crystal; symmetry; case; functional; result
cubic Cs2NaAgF6; Fm-3m, No. 225; -; LDA+SOC; DOS near EF (about ±0.2 eV) 0.927 states/eV per atom
hexagonal WMoS2Se2; P-6m2, No. 187; under biaxial strain of -1% in the (0001) plane; PBE+D3(BJ); average volume per atom 18.2 Å3/atom
monoclinic Ta3NbN4; C2, No. 5; under +1.12% shear between [010] and [100]; DFT-PBEsol; calculated bandgap 0.46 eV
half-Heusler TiCoSb; F-43m; -; LAK; calculated bandgap 1.25 eV